First-principles data

Within r2SCAN meta-GGA, fergusonite LaNbO4 (+1.2% (001) biaxial strain) is found to have a longest distance from Nb to its first shell of neighbours of 1.885 Å.

Within DFT-LDA, fluorite-type CoSi2 is found to have a density of states within about 0.2 eV of the Fermi level of 0.335 states/eV per atom and a mean Fermi velocity of 7.648 10⁵ m/s.

Within r2SCAN meta-GGA, LaScO2 [R-3m] (under 12 GPa) is found to have a volume of 17.8 Å³ per atom.

Within r2SCAN+rVV10, PdSnS3 [C2/m] is found to have a hole mass (harmonic mean over directions) of 1.541 m_e and a highest zone-centre vibration of the computed cell of 387.0 cm⁻¹.

CoBr3 [C2/m] (at the lattice parameters of IrBr3) was studied in DFT-LDA, where its calculated band gap equals 0.37 eV.

LaO2 [C2/m] was studied in HSE06 hybrid DFT (remark: doubtful: it includes the strain energy of another functional's geometry), where its energy relative to the Immm structure equals -75.34 meV/atom.

Within LDA (VWN), Ta2Pb [Cmcm] is found to have a calculated band gap of 0.00 eV.

CdHgZn2Te4 [P3m1] was studied in DFT (PBEsol), where its elastic constant C33 equals 86.98 GPa, its elastic constant C44 equals 14.37 GPa, its Poisson's ratio (Hill average) equals 0.329, its longitudinal speed of sound in a polycrystal equals 3.254 km/s, its transverse speed of sound in a polycrystal equals 1.644 km/s and its elastic Debye temperature equals 174.6 K.